DFT results

V_O in a-InGaZnO4 (cooling rate 3 K/ps), mean over O sites with In1Ga1Zn1 coordination by DFT (r2SCAN) (remark: a learned potential made the glass; not checked against measurements) → E − ⟨E⟩ over O sites at q = +2 0.12 eV